1. tetragonal AlNiS$_{2}$ (110) surface (space group I$\bar{4}$2d), slab thickness = 5.5 Å: mBEEF largest atomic spin magnetic moment 0.940 Bohr magnetons